HSE06 predicts that tetragonal RhCo(100) (I4₁/amd) (7.2 Å thick film) (remark: doubtful: it includes the strain energy of another functional's geometry) has a γ_surf of 1.87 J/m2.

LDA predicts that the (001) surface of Pd4Au5 (Immm) (11.9 Å film) has an electron work function of 5.51 eV.

r2SCAN predicts that fluorine substituting for chlorine (F_Cl) in tetragonal Cs₂NbClI₅ (I4mm) (1 in every 4 substituted) has a substitution energy of -1.98 eV.

HSE06 gives rhombohedral SrAu₃(10-10) (R-3m) (12.1 Å thick film) a mean density of states in a window of roughly ±0.2 eV centred on EF of 0.247 states/eV per atom.

r2SCAN predicts that hexagonal La₂Rh₃Zn (P6₃/mmc) has a heat of formation of -0.70 eV/atom.

DD-r2SCANH predicts that Cd substituting for Fe in LiLa2FeO6 (R-3) (1 in 4) (remark: not the ground state) has a calculated largest energy gap near the Fermi level of 0.995 eV, a calculated energy separation between the highest filled and lowest empty states of 0.000 eV, a net spin magnetization integrated over the cell of 10 Bohr magnetons and a largest local magnetic moment (spin contribution) of 2.677 Bohr magnetons.

r2SCAN+D3(BJ)+SOC gives the neutral bismuth vacancy (V_Bi) in rhombohedral Ag₃GaBi₃S₈ (R-3m) (30-atom supercell, referenced to the pure elements) (remark: doubtful: it includes the strain energy of another functional's geometry) a defect formation energy of 2.97 eV.

LDA gives AuAg4 (I4/mmm) a mean density of states in a window of roughly ±0.2 eV centred on EF of 0.246 states/eV per atom.